Simulation summary

We ran EAM (force field) on TaMo5 [Cmmm, No. 65] ((001) plane strained biaxially by +1%) and found that its minimum optical phonon frequency ω_min at the Γ point (imaginary modes negative) is 140.1 cm^-1.

We ran GFN1-xTB (tight binding) on In2Al2NP3 [Amm2, No. 38] and found that its minimum optical phonon frequency ω_min at the Γ point (imaginary modes negative) is 35.75 cm^-1.

We ran MACE-MPA-0 (machine-learned potential) on Mg2CdZn3Se6 [P3m1] and found that its minimum optical phonon frequency ω_min at the Γ point (imaginary modes negative) is -32.16 cm^-1.

When WMoIrPt [Pmmm, No. 47] is calculated with GGA-PBEsol, the minimum optical phonon frequency ω_min at the Γ point (imaginary modes negative) is 96.20 cm^-1.

When gamma-Si3N4 [Fd-3m, No. 227] ((111) plane strained biaxially by +1%) is calculated with MACE-MPA-0 (machine-learned potential), the minimum optical phonon frequency ω_min at the Γ point (imaginary modes negative) is 299.5 cm^-1.

When Zr3Sn [Cmcm, No. 63] is calculated with PET-OMat-S (machine-learned potential), the minimum optical phonon frequency ω_min at the Γ point (imaginary modes negative) is 71.54 cm^-1.

When Al2GeS [I-42d, No. 122] ((110) plane strained biaxially by -0.5%) is calculated with SevenNet-l3i5 (machine-learned potential), the minimum optical phonon frequency ω_min at the Γ point (imaginary modes negative) is 85.89 cm^-1.

We ran r²SCAN on B2 NiMn [Pm-3m, No. 221] (ε = +4.5% along [001], all other strain components zero) and found that its minimum optical phonon frequency ω_min at the Γ point (imaginary modes negative) is 238.8 cm^-1.

When Rb2ZnF4 [I4/mmm, No. 139] (lattice fixed to that of Rb2CdF4) is calculated with GGA-PBEsol (remark: doubtful: two programs disagree under PBEsol), the minimum optical phonon frequency ω_min at the Γ point (imaginary modes negative) is 32.70 cm^-1.

We ran GGA-PBEsol on Cd3Zn2STe4 [Cm, No. 8] and found that its minimum optical phonon frequency ω_min at the Γ point (imaginary modes negative) is 31.88 cm^-1.

We ran r²SCAN on TiCr5 [C2/m, No. 12] ((010) plane strained biaxially by -2.4%) and found that its minimum optical phonon frequency ω_min at the Γ point (imaginary modes negative) is 226.9 cm^-1.

We ran HSE on SrRu2GeAs [I4mm, No. 107] ((001) plane strained biaxially by +3%) and found that its minimum optical phonon frequency ω_min at the Γ point (imaginary modes negative) is 109.3 cm^-1.